tetragonal Pt4AuCu in P4/mmm, (110)-oriented surface, 7.8 Å film by AM05 -> calculated E_g 0.0 eV
orthorhombic Hf3Se in Cmcm by PET-OMat-S (machine-learned potential) -> lowest zone-center optical phonon frequency (negative if imaginary) 68.31 1/cm
orthorhombic KCuHfS3 in Cmcm, neutral Cu-on-Hf antisite defect, 36-atom cell by AM05 (remark: doubtful: the moment doesn't fit the electron count, so bands are partly filled on this k-mesh) -> total spin magnetic moment of the cell 0.606 μB, maximum atom-resolved spin moment 0.143 μB
hexagonal MgLaAg in P-62m, Pd substituting for Ag (6-fold site), 1 in 9 by SG4 -> D(E) averaged from about 0.4 eV below to about 0.4 eV above E_F 0.977 states/eV per atom
Nb4GaC2P in P-6m2, neutral P vacancy, 32-atom cell by r2SCAN+rVV10+SOC -> D(E) averaged from about 0.4 eV below to about 0.4 eV above E_F 0.407 states/eV per atom
trirutile Cr2TeO6, (001)-oriented surface, 4.6 Å film by DFT-r2SCAN -> ionization potential (IP) 4.7 eV
trigonal Au7In6Sb2 in P-3m1, (10-10)-oriented surface, 7.9 Å film by DFT-r2SCAN -> work function φ 4.5 eV
tetragonal CrCu8 in I4/mmm, (100)-oriented surface, 7.6 Å film by HISS (remark: doubtful: the result may have an error that comes from the set-up or the analysis) -> maximum atom-resolved spin moment 3.929 μB
monoclinic Y2Se3 in C2/c, (010)-oriented surface, 6.0 Å film by mBEEF -> EA 3.1 eV
monoclinic TaMo4Si3 in C2/c, neutral Mo-on-Ta antisite defect, 32-atom cell, from the pure elements by PET-MAD-S 1.6 (machine-learned potential) -> defect formation energy -0.2 eV
Sn3GeSi6 in Cm, neutral Sn vacancy (site 1 of 3), 30-atom cell, from the pure elements by DFT-PBEsol (remark: doubtful) -> defect formation energy 2.9 eV
tetragonal AgGaS2, Ti substituting for Ag, 1 in 8 by DFT-PBEsol (remark: doubtful: the moment doesn't fit the electron count, so bands are partly filled on this k-mesh) -> total spin magnetic moment of the cell 2.186 μB, maximum atom-resolved spin moment 1.292 μB
rhombohedral BaAg2Al in R-3m by DFT-r2SCAN -> D(E) averaged from about 0.2 eV below to about 0.2 eV above E_F 0.517 states/eV per atom, average electron speed at the Fermi level 6.083 10⁵ m/s
HgZn4Te5 in R3m by DFT-r2SCAN -> E_f -0.5 eV/atom
tetragonal Ta3Nb4CN6 in I4mm, Sb substituting for Nb (site 3 of 4), 12.5% Sb by DFT-HSE06 (remark: doubtful: the cell isn't fully relaxed) -> D(E) averaged from about 0.4 eV below to about 0.4 eV above E_F 0.322 states/eV per atom
rhombohedral SrSn2As2 in R-3m, Ge substituting for Sn, 1 in 14 by DFT-r2SCAN -> cell parameter a 4.226 Å, c-axis length 26.93 Å, average distance from the impurity site to the 3 nearest atoms 2.644 Å, relative change in mean atomic volume -0.896 %